First-principles data

Formula & Space group & Case & Theory & Remark & Result \\
\hline
V2Ag6C & R-3m & (0001) surface & r2SCAN meta-GGA & - & WF 4.29 eV \\
orthorhombic FeCoLa2Sr2O8 & Amm2, #38 & - & HSE06 (on a learned potential's structures, which DFT didn't relax again where its forces were small, with any size correction from that potential's own relaxations, and in HSE06's lattice) & here with no correction for the supercell's size & HSE06 hybrid-functional diffusion barrier of oxygen vacancies along the easiest route 0.67 eV \\